Calculated properties

r2SCAN meta-GGA gives Rh13Cu3(111) surface in Amm2 an adsorption energy of CO by r2SCAN of -2.391 eV.